[r²SCAN+U] Na₂UO₂(BO₃) [Cmcm], (1 1 0)-oriented surface, top layer O, then U: specific surface energy = 0.87 J m⁻²
[r2SCAN] Eu(ClO₄)₃ (11-20) [P6₃/m], top layer O, then 2 O, a half-occupied layer of Cl₂O₂, 2 O, Cl, 2 O and Cl: specific surface energy = 0.13 J m⁻²
[r2SCAN] Ho(TeO₃)Cl (0 1 0) [Pnma], top layer O, then HoTeOCl: specific surface energy = 0.52 J m⁻²
[r2SCAN] Ce₃Si₂S₈Br (1 1 0) [C2/c], top layer a half-occupied layer of Br, then Ce: specific surface energy = 0.43 J m⁻²